DFT results

r2SCAN+rVV10 predicts that a top Al atom (originally bonded to 3 F and 3 O) carrying 2 PMe3 on fluorinated α-Al2O3(0001), with 10.2 F per nm² (in a rebuilt form of the surface, 1.37 nm² cell) (remark: a state may be metastable; the starting site has a lower form; the surface has many rebuilt forms, and lower ones may exist) has a QTAIM charge of the Al atom of 2.49 e, a total Bader charge of the ligands of 0.27 e, an outward atomic displacement of Al of 0.85 angstrom, a d_min(Al–surface) of 1.72 angstrom and a number of unbroken bonds between the Al atom and the surface of 3.
r2SCAN+rVV10 gives a top Al atom (originally bonded to 5 F) carrying 1 HCOO (the surface has 1 F fewer) on surface site with coordination number 5 on α-AlF3(01-12) (1.92 nm² cell) a QTAIM charge of the Al atom of 2.66 e, a total Bader charge of the ligands of -0.84 e, an outward atomic displacement of Al of 0.18 angstrom, a d_min(Al–surface) of 1.79 angstrom and a number of unbroken bonds between the Al atom and the surface of 5.
hybrid DFT (HSE06) gives Al on N's site in a stack of amorphous Al2O3 between TiN(001) electrodes with 5.2 more O per nm² (2.1 Å from the electrode's outer plane at interface 1, at a site bonded to 5 Ti, 8.6×10¹³ per cm²) (remark: one site in one model; the defect moves or rebonds away from this site; includes another atom's leaving its site) an aluminum Bader charge of 2.58 e.
r2SCAN+rVV10 predicts that a neutral Al atom on Ga's site in clean GaN(0001)-2×2 with Ga adatoms (1.05 nm² cell) has a Bader charge of the Al atom (in an adatom's place) of 1.09 e, a Bader charge of the Al atom (in the top atomic layer (a site that bears an adatom)) of 2.28 e, a Bader charge of the Al atom (in the top atomic layer (a threefold site)) of 2.45 e, a Bader charge of the Al atom (in the third atomic layer) of 2.50 e and a Bader charge of the Al atom (in the fifth atomic layer) of 2.50 e.
DFT-PBEsol predicts that substitutional Al on the Ti site in the TiN(001)/m-HfO2(010)/TiN(001) MIM stack, O-rich by 3.7 per nm² (in the electrode's outer plane at interface 1, at a site bonded to 5 N + 1 O, 9.4×10¹³ per cm²) (remark: one site in one model) has an aluminum Bader charge of 2.48 e.
r2SCAN+rVV10 gives aluminum at an interstitial site in Te-I an aluminum Bader net charge at a total defect charge of +3 of 1.94 e, an aluminum Bader net charge at a total defect charge of +1 of 1.95 e and an aluminum Bader net charge at a total defect charge of 0 of 1.95 e.